## Zr2TiAg (P4/mmm)
DFT (PBEsol) results
remark: without LO-TO splitting
highest optical phonon frequency at Γ: 248 cm^-1

## BaZrN2 (P4/nmm), at 8 GPa
PET-OMat-S (machine-learned potential) results
cell volume per atom: 17.4 A^3/atom